Compound	Symmetry	Functional	Result
Mn-Fe-Co compound MnFeCo2	Fm-3m, no. 225	PBE	largest atom-resolved magnetic moment 2.93 μB; saturation magnetisation μ_0M_s 2.24 T; absolute DOS spin polarization at E_F 63 %; energetic preference for ferromagnetism over the lowest-lying alternative ordering 175 meV per magnetic atom
Li3Ca4Zn5	P-6m2	r²SCAN	atomic volume 21.6 Å³ per atom
Ag3I5	R-3m	r2SCAN+rVV10	total magnetic moment per atom 0.00 μB per atom
Ruddlesden–Popper Sr2FeO3F	-	r2SCAN linear response, mean field	linear-response MFA antiferromagnetic transition temperature T_N 887 K